compound	symmetry	case	method	remark	highest transition-state energy, with the substitutional dopant as the zero of energy [eV]
Ta	Im3̄m, cubic	zinc interstitial migration	RPBE on r2SCAN geometries	the same calculation in r2SCAN missed its lab check	3.66
Hf	P63/mmc	Pd migration by the interstitial mechanism	RPBE on r2SCAN geometries	the same calculation in r2SCAN missed its lab check	2.31
W	Pm3̄n, cubic	nickel interstitial migration	optB86b-vdW on r2SCAN geometries	the same calculation in r2SCAN missed its lab check	4.68
Nb	Im3̄m, cubic	iridium interstitial migration	optB86b-vdW on r2SCAN geometries	the same calculation in r2SCAN missed its lab check	4.01